DFT results

At the r2SCAN+D3(BJ)-ATM level, As₂BGa₂Sb(11-20) (P3m1, No. 156) (3.9 Å film) shows a surface energy γ of 0.70 J/m².
At the DFT (PBEsol) level, the (11-20) surface of 4H-ZnS (P63mc) (9.5 Å film) shows a surface energy γ of 0.51 J/m².
At the PET-OMat-S (machine-learned potential) level, GeSiW(100) (I4mm, No. 107) (4.9 Å film) shows a surface energy γ of 2.00 J/m².
At the WC level, the (10-10) surface of wurtzite MgTe (P63mc) (12.0 Å film) (remark: doubtful: it includes the strain energy of another functional's geometry) shows a surface energy γ of 0.32 J/m².
When CdO (Fm-3m) is measured, the mean surface energy is 0.5 J/m² (rough surface enthalpy from heat of dissolution of powder, heat of solution calorimetry). At the DFT (PBEsol) level, the (001) surface of cadmium oxide CdO (Fm-3m, No. 225) (4.7 Å film) shows a surface energy γ of 0.68 J/m².
At the PBE+D3(BJ) level, As₂BGa(11-20) (R3m, No. 160) (14.9 Å film) (remark: doubtful: it includes the strain energy of another functional's geometry) shows a surface energy γ of 0.67 J/m².
According to r2SCAN meta-GGA, the (100) surface of FeCoNi intermetallic (I4mm, No. 107) (6.1 Å film) (remark: doubtful: it includes the strain energy of another functional's geometry) has a surface energy γ of 2.53 J/m².
At the DFT (PBE) level, the (100) surface of HfO2 (P42/nmc) (9.0 Å film) shows a surface energy γ of 1.44 J/m².